Calculated properties

Within optB88-vdW, HfSSe in P3m1, No. 156 is found to have a computed minimum direct band gap of 0.908 eV.
In$_{2}$AlP$_{2}$Sb in Cm, No. 8 was studied in PET-OMat-S (machine-learned potential), where its θ$_{D}$ from the mean sound velocity equals 278.8 K.
sulfur(IV) oxide in P2$_{1}$2$_{1}$2$_{1}$, No. 19 (+3% shear strain between [001] and [010]) was studied in rVV10, where its energy relative to the unstrained structure equals 0.482 meV atom⁻¹ and its τ$_{shear}$ equals 0.301 GPa.
Sc$_{3}$AlO$_{6}$ in R$\bar{3}$, No. 148 was studied in r2SCAN+D3(BJ), where its harmonic average of the effective mass of holes over crystal directions equals 2.002 mₑ.